Calculated properties

## the gas-phase reaction SF4 → SF3 + F
ωB97M-V//PBE0-D3(BJ) results
remark: not checked against measurements
bond dissociation enthalpy at 298 K: 396.3 kJ/mol
Gibbs energy of reaction at 298 K and 1 bar: 348 kJ/mol
Gibbs energy of reaction at 500 K and 1 bar: 316 kJ/mol
Gibbs energy of reaction at 700 K and 1 bar: 283 kJ/mol

## gas-phase reaction MoCl5(NH2Me) → MoCl5 + MeNH2
PBE0-D3(BJ) results
remark: this method missed its lab check
bond dissociation enthalpy at 298 K: 116.7 kJ/mol
reaction entropy at 298 K and 1 bar: 163 J/(mol K)

## gas-phase reaction RhCp(CO)(py) → RhCp(CO) + pyridine, py: pyridine
ωB97M-V//PBE0-D3(BJ) results
remark: not checked against measurements; a ground state's spin is unsure
bond dissociation enthalpy at 298 K: 141.2 kJ/mol
Gibbs energy of reaction at 298 K and 1 bar: 91 kJ/mol
Gibbs energy of reaction at 500 K and 1 bar: 54 kJ/mol
Gibbs energy of reaction at 700 K and 1 bar: 18 kJ/mol

## gas-phase reaction TiBr(OMe)3 → TiBr(OMe)2 + OMe
r2SCAN-D4//PBE0-D3(BJ) results
remark: not checked against measurements
bond dissociation enthalpy at 298 K: 395.9 kJ/mol

## gas-phase reaction MoO2Cl2(NH3) → MoO2Cl2 + NH3
CCSD(T)//PBE0-D3(BJ) results
bond dissociation enthalpy at 298 K: 68.0 kJ/mol

## the gas-phase reaction Cr(CO)5(CNMe) → Cr(CO)4(CNMe) + CO, CNMe: methyl isocyanide
r2SCAN-D4//PBE0-D3(BJ) results
remark: this method missed its lab check
bond dissociation enthalpy at 298 K: 185.1 kJ/mol

## gas-phase reaction ReF5 → ReF4 + F
PBE0-D3(BJ) results
bond dissociation enthalpy at 298 K: 376.1 kJ/mol
reaction entropy at 298 K and 1 bar: 134 J/(mol K)

## the gas-phase reaction ZrCp2(OtBu)2 → ZrCp2(OtBu) + OtBu
r2SCAN-D4//PBE0-D3(BJ) results
remark: not checked against measurements
bond dissociation enthalpy at 298 K: 378.8 kJ/mol

## the gas-phase reaction SnH3(nPr) → SnH3 + nPr
CCSD(T)//PBE0-D3(BJ) results
bond dissociation enthalpy at 298 K: 275.6 kJ/mol

## gas-phase reaction RhCp(chd) → RhCp + chd, chd: 1,3-cyclohexadiene
PBE0-D3(BJ) results
remark: not checked against measurements
bond dissociation enthalpy at 298 K: 326.5 kJ/mol
reaction entropy at 298 K and 1 bar: 194 J/(mol K)

## gas-phase reaction InF(OH)2 → InF(OH) + OH
ωB97M(2)//PBE0-D3(BJ) results
remark: not checked against measurements
bond dissociation enthalpy at 298 K: 346.2 kJ/mol

## gas-phase reaction GeMe2(OH)2 → GeMe2(OH) + OH
CCSD(T)//PBE0-D3(BJ) results
remark: not checked against measurements
bond dissociation enthalpy at 298 K: 456.2 kJ/mol